| Compound | Symmetry | Method | Remark | Result |
|---|---|---|---|---|
| MoWErNaO8 | I-4 | HSE06 hybrid DFT | 4f levels left out | calculated direct band gap 4.75 eV; calculated band gap with SOC 4.71 eV; calculated minimum vertical band gap in the presence of SOC 4.73 eV |
| C12H18N8O2 | P-1 | r2SCAN+rVV10 | - | calculated direct band gap 4.14 eV |
| V2S3O12 | C2/c | HSE06 hybrid DFT | - | calculated direct band gap 2.95 eV |
| Rb3GeS3 | C2/m | r2SCAN+rVV10 | - | calculated direct band gap 2.80 eV |
| ZrPm3K3S8 | R-3m | HSE06 hybrid DFT | 4f levels left out | calculated direct band gap 2.71 eV |
| AgTl2Br3Cl | Amm2 | HSE06 hybrid DFT | - | calculated direct band gap 0.94 eV; calculated band gap with SOC 0.79 eV |
| rock-salt MnS | - | HSE06 hybrid DFT | - | calculated direct band gap 3.46 eV |
| AuIrSe2 | R-3m | HSE06 hybrid DFT | - | calculated direct band gap 2.14 eV; calculated band gap with SOC 1.45 eV; calculated minimum vertical band gap in the presence of SOC 2.07 eV |